Computed values

Formula  Case  Functional  low-frequency dielectric constant
chalcopyrite zinc silicon nitride  under biaxial strain of +2.4% in the (001) plane, other dimensions fixed  DFT-PBEsol  10.5